First-principles data

Formula, Symmetry, Method, Result
Ba3ZrTa4O15, P4/mbm, r2SCAN, E_hull 21 meV atom⁻¹; atomization energy per atom 7.08 eV atom⁻¹; ρ 7.54 g/cm^3; DFT+SOC formation energy -3.331 eV atom⁻¹
AgFe₂Cl₆, "C2, #5", r2SCAN+U+rVV10, E_hull 69 meV atom⁻¹; ρ 3.18 g/cm^3